First-principles data

Q: What does DFT (LDA) give for the (001) surface of high-temperature clinoenstatite (MgSiO3) in C2/c (7.4 Å film)?
A: The computed smallest direct gap is 3.321 eV.
In the lab, bulk MgSiO3 (enstatite, Pbca) shows a band gap of 8.8 eV (300 K, normal-incidence specular reflectance).

Q: What does DFT-PBEsol give for a (101) slab of NiZr<sub>2</sub> in I4/mcm (6.0 Å thick film)?
A: The avg. NN distance r<sub>NN</sub> is 2.584 Å, the vertical distance between the film's topmost and bottommost nuclei is 4.514 Å and the shortest nearest-neighbor distance is 2.537 Å.

Q: What does DFT-PBE give for Fe4Ni in C2/m?
A: The magnetic moment per atom is 2.1 μ_B/atom.
Measurements on Fe0.8Ni0.2 (alloy) find a saturation moment per atom of 2.22 μB.

Task: estimate the DFT (LDA) result for a sheet of GeSSe in P3m1 (1 layer).
Answer: cleaving energy 0.2 J/m2

Q: What does DFT-PBEsol give for HfTa2C3 in I4/mmm?
A: The atomic volume is 11 Å³/atom.

Task: estimate the DFT-PBE result for neutral V<sub>Al</sub> (site 2 of 3) in Al<sub>3</sub>O<sub>6</sub>Sc in R3 (40 atoms per supercell, pure elements as reference).
Answer: formation enthalpy 11.3 eV

Task: estimate the LAK result for CSiSn<sub>2</sub> in Pmn2<sub>1</sub>.
Answer: electronic density of states near the Fermi level (within about 0.4 eV) 0.318 states/eV per atom

Q: What does revPBE give for AgPt in P4/mmm (remark: doubtful)?
A: The electronic density of states near the Fermi level (within about 0.4 eV) is 0.663 states/eV per atom.